When rhombohedral SmLiTeSe (R3m) (superlattice with a 1 + 1 repeat) is calculated with GGA-PBEsol, the net magnetic moment μ is 1.26 μB/atom. When CaCoAuSiGe (Imm2) (3 + 3 superlattice) is calculated with GGA-PBEsol, the volume is 17.1 Å3/atom. When monoclinic InCdNaS<sub>3</sub> (Cm) is calculated with HSE, the ΔH<sub>f</sub> is -0.88 eV per atom. When orthorhombic SnCaSrBaO (Pmmm) (superlattice with a 1 + 1 repeat) is calculated with MACE-MPA-0+D3(BJ) (machine-learned potential), the modulus of rigidity (Hill average) is 32.84 GPa, the Hill Young's modulus E<sub>H</sub> is 80.25 GPa, the maximum phonon frequency at Γ (simulation cell) is 233.5 1/cm, the Poisson's ratio (Hill) is 0.222, the polycrystalline longitudinal sound velocity is 4.336 km s⁻¹ and the polycrystalline shear wave velocity is 2.592 km s⁻¹.